Compound & Space group & Method & Result \\
\hline
ScRhGa$_2$ intermetallic & Cmcm & r2SCAN & 3d-projected local density of states at the Fermi level per eV per scandium atom 0.85; 4d-projected local density of states at the Fermi level per eV per rhodium atom 0.49; 4s-projected local density of states at the Fermi level per eV per gallium atom 0.038; 4p-projected local density of states at the Fermi level per eV per gallium atom 0.38 \\
nickel silver silicide (Ni$_4$Ag$_2$Si$_7$) & C2/m & r2SCAN & 3d-projected local density of states at the Fermi level per eV per nickel atom 0.13; 4d-projected local density of states at the Fermi level per eV per silver atom 0.034; 3p-projected local density of states at the Fermi level per eV per silicon atom 0.13 \\
BaCu2Zn2As3 & Cmcm & r2SCAN & 5d-projected local density of states at the Fermi level per eV per barium atom 0.14; 3d-projected local density of states at the Fermi level per eV per copper atom 0.22; 3d-projected local density of states at the Fermi level per eV per zinc atom 0.019; 4s-projected local density of states at the Fermi level per eV per arsenic atom 0.017; 4p-projected local density of states at the Fermi level per eV per arsenic atom 0.53 \\
Ba$_{12}$P$_6$N & R-3 & r2SCAN+rVV10 & 5d-projected local density of states at the Fermi level per eV per barium atom 0.48; 3p-projected local density of states at the Fermi level per eV per phosphorus atom 0.075; 2p-projected local density of states at the Fermi level per eV per nitrogen atom 0.017 \\